Calculated properties

Formula, Symmetry, Case, Theory, Remark, Result
WCoSi₂, P4/mmm, -, r2SCAN meta-GGA, doubtful, mean Fermi velocity 3.926 10⁵ m/s
LaZrBr2, R3m, -, PBE+D3(BJ), -, mean Fermi velocity 1.004 10⁵ m/s
YNbCoAu, Amm2, external pressure of 6 GPa, LDA (VWN), -, mean Fermi velocity 3.377 10⁵ m/s
trigonal BaSi₂, P3̄m1, applied [112̄0]–[0001] shear of +1.5%, GGA-PBE, doubtful, mean Fermi velocity 5.446 10⁵ m/s
TaGa₃, I4/mmm, -, DFT-LDA, doubtful, mean Fermi velocity 3.730 10⁵ m/s
NiCu₃, Pmm2, -, WC, doubtful, mean Fermi velocity 4.405 10⁵ m/s
Li₂InMg, Fm3̄m, external pressure of 2 GPa, GGA-PBEsol, doubtful, mean Fermi velocity 10.21 10⁵ m/s
InTaO2, R-3m, at 15 GPa, GGA-PBE, doubtful, mean Fermi velocity 6.886 10⁵ m/s
L12 YTl₃, -, -, WC, -, mean Fermi velocity 7.200 10⁵ m/s
Li₂Pb, Fm3̄m, -, GGA-PBEsol, -, "mean Fermi velocity 6.657 10⁵ m/s; elastic constant C11 17.16 GPa; elastic constant C12 23.20 GPa; elastic constant C44 -8.42 GPa; Drude plasma energy (mean over directions) 5.714 eV; resistivity times mean free path, ρλ (mean over directions) 10.63 10⁻¹⁶ Ω m²"
TaNbAsP, Imm2, "+2.4% equibiaxial strain in (001), other strain components zero", GGA-PBE, doubtful, mean Fermi velocity 3.090 10⁵ m/s
Heusler MnCo₂Sb, Fm3̄m, -, GGA-PBE, -, mean Fermi velocity 5.408 10⁵ m/s; largest spin moment on one atom 3.463 μB